When the (10-10) surface of BiRuSbO6 (space group P-31c, no. 163) (top layer Sb (out of RuSb), then half a plane of O, half a plane of O, Ru (out of RuSb) and Bi2O4) is calculated with r2SCAN, the scalar surface stress ½ Tr f (positive if tensile) is 1.0 N/m.